Computed values

Hf5Rh4Cu (P4/mmm), neutral Cu vacancy, 40-atom cell, from the pure elements | PBEsol | E_f: 1.35 eV
ordered SnGe0.5Si1.5N4 (R3m), neutral N vacancy defect (next to 1 Ge and 3 Si), relative to the pure elements, supercell of 28 atoms | HSE06 (remark: doubtful: it includes the strain energy of another functional's geometry) | E_f: 3.52 eV
CrRh6Sn (P4/mmm), neutral Sn vacancy, 32-atom cell, from the pure elements | r2SCAN | E_f: 3.38 eV
SnSi2Ge3 (Pmm2), neutral Si vacancy defect (next to 2 Si and 2 Sn), relative to the pure elements, supercell of 24 atoms | SOGGA11 (remark: doubtful: it includes the strain energy of another functional's geometry) | E_f: 1.62 eV
Zr6CoSe2 (P31m), neutral Co-on-Zr antisite defect (14-fold site), relative to the pure elements, supercell of 27 atoms | LDA (remark: doubtful: it includes the strain energy of another functional's geometry) | E_f: 1.79 eV
Rb2ThSnS4 (P2/m), neutral Rb vacancy defect (site 1 of 2), relative to the pure elements, supercell of 32 atoms | MACE-MPA-0 (machine-learned potential) | E_f: 1.58 eV
Ga6P2AsSb3 (P1), neutral P vacancy defect (site 2 of 2), relative to the pure elements, supercell of 24 atoms | PBEsol | E_f: 2.45 eV
Bi3PS3 (P21/m), neutral P vacancy, 28-atom cell, from the pure elements | PBEsol | E_f: 1.11 eV
Ti2MoPd (Fm-3m), neutral Pd vacancy, 32-atom cell, from the pure elements | r2SCAN | E_f: 3.58 eV
SnGe9Si2 (Cm), neutral Si-on-Ge antisite defect (site 8 of 9), relative to the pure elements, supercell of 36 atoms | HSE06 (remark: doubtful: it includes the strain energy of another functional's geometry) | E_f: 0.05 eV
ordered In0.25Ga0.25Al0.5P (Pmm2), neutral In-on-Al antisite defect, relative to the pure elements, supercell of 64 atoms | r2SCAN | E_f: 0.82 eV
Sc2IrAl (Fm-3m), neutral Ir vacancy defect, relative to the pure elements, supercell of 32 atoms | HSE06 (remark: doubtful: it includes the strain energy of another functional's geometry) | E_f: 3.34 eV
TaCo2Ni (P4/mmm), neutral Co vacancy, 32-atom cell, from the pure elements | PBEsol | E_f: 2.00 eV
TiV3C2P2 (P3m1), neutral P vacancy defect (next to 3 Ti and 3 V), relative to the pure elements, supercell of 32 atoms | PET-MAD-S 1.6 (machine-learned potential) | E_f: 2.21 eV
alpha-Y2Si2O7 (P-1), neutral O vacancy defect (site 4 of 14), relative to the pure elements, supercell of 44 atoms | r2SCAN | E_f: 6.22 eV
NaAlPO4F (C2/c), neutral O interstitial, 48-atom cell, from the pure elements | PBEsol | E_f: 2.18 eV
HfTi3N (Pmn21), neutral Ti vacancy (13-fold site), 30-atom cell, from the pure elements | PET-OMAD-S (machine-learned potential) | E_f: 2.47 eV
ordered In0.8Ga0.2P (I-4), neutral H interstitial, relative to the pure elements, supercell of 30 atoms | BEEF-vdW (remark: doubtful: it includes the strain energy of another functional's geometry) | E_f: 2.06 eV
Sn3Si4C3 (Cm), neutral C-on-Si antisite defect (next to 4 Si), relative to the pure elements, supercell of 30 atoms | N12 (remark: doubtful: it includes the strain energy of another functional's geometry) | E_f: 0.81 eV
LiZn2GaSe4 (I-42m), neutral Se vacancy defect, relative to the pure elements, supercell of 40 atoms | optB86b-vdW (remark: doubtful: it includes the strain energy of another functional's geometry) | E_f: 2.77 eV
Al6AsSb5 (Pmm2), neutral Sb vacancy (site 2 of 3), 48-atom cell, from the pure elements | r2SCAN (remark: doubtful) | E_f: 3.90 eV
Tl2ZrSe3 (P2_1/m), neutral Zr vacancy defect, relative to the pure elements, supercell of 24 atoms | LDA | E_f: 6.21 eV
K2CaSn2S4 (C2/m), neutral S vacancy defect (5-fold site), relative to the pure elements, supercell of 27 atoms | LDA (remark: doubtful: it includes the strain energy of another functional's geometry) | E_f: 2.90 eV
Sr2AgCu3As4 (P-4m2), neutral Ag-on-Cu antisite (4-fold site), 30-atom cell, from the pure elements | HSE06 (remark: doubtful: it includes the strain energy of another functional's geometry) | E_f: 0.10 eV
ZrPtIn (F-43m), neutral In vacancy, 24-atom cell, from the pure elements | PBEsol+SOC | E_f: 2.72 eV
In5GaSb6 (P2), neutral In vacancy defect (site 1 of 3), relative to the pure elements, supercell of 24 atoms | vdW-DF | E_f: 2.17 eV
Hf2ZrGeO8 (I-42m), neutral interstitial Hf, relative to the pure elements, supercell of 24 atoms | PBEsol | E_f: 3.21 eV
Dion–Jacobson phase CsSr2Nb3O10, neutral O vacancy defect (5-fold site), relative to the pure elements, supercell of 32 atoms | LDA (remark: doubtful: it includes the strain energy of another functional's geometry) | E_f: 5.33 eV
CuRhF6 (R-3), neutral H interstitial, relative to the pure elements, supercell of 32 atoms | r2SCAN | E_f: -1.06 eV
NaAu3HfTe4 (P-43m), neutral Hf vacancy, 36-atom cell, from the pure elements | PBEsol (remark: doubtful) | E_f: 4.04 eV
Mo2CoAl9 (P1), neutral Al vacancy defect (site 2 of 5), relative to the pure elements, supercell of 36 atoms | AM05 (remark: doubtful: it includes the strain energy of another functional's geometry) | E_f: 2.06 eV
Ga5P4Sb (Cm), neutral Ga vacancy (site 5 of 5), 30-atom cell, from the pure elements | PBEsol | E_f: 3.72 eV